DFT results

DFT-PBEsol gives the (1 0 0) orthorhombic ordered Cd0.8Hg0.2Se0.2Te0.8 surface (space group Imm2) (4.5 Å thick film) a VBM depth below vacuum of 5.37 eV.
DFT (r2SCAN) predicts that the (1 1 0) orthorhombic NbW2Mo4 surface (space group Fmmm) (5.1 Å thick film) has a mean nearest-neighbor separation of 2.509 Å, a slab thickness between the outermost nuclei of 3.982 Å and a shortest interatomic distance of 2.457 Å.